DFT results

Q: What does r²SCAN give for a Co_{Al} center in γ-TiAl (site fraction 1/16) (remark: doubtful: the cells may be in different spin or electronic states, so their differences needn't come from the stated change)?
A: The DOS within ~0.4 eV of E_F is 0.698 states/eV per atom.

Q: What does r2SCAN+D3(BJ) give for monoclinic Pd8InAl2 (space group C2/m) (remark: doubtful: it includes the strain energy of another functional's geometry)?
A: The ΔE_f is -0.6 eV atom⁻¹.

Task: estimate the HSE06 result for tetragonal Bi2MoO6 (space group P4_2/mnm).
Answer: theoretical width of the largest electronic gap close to E_F 1.653 eV and theoretical occupied-unoccupied gap 1.653 eV
Experiment gives Bi2MoO6 (Pca21) a band gap of 2.6 eV.

Q: What does r²SCAN give for a V_{C}× center (site 1 of 5) in rhombohedral ZrTi3CrC5 (space group R3m) (40 atoms/cell)?
A: The average outward movement of the atoms coordinating the defect site is 0.083 Å.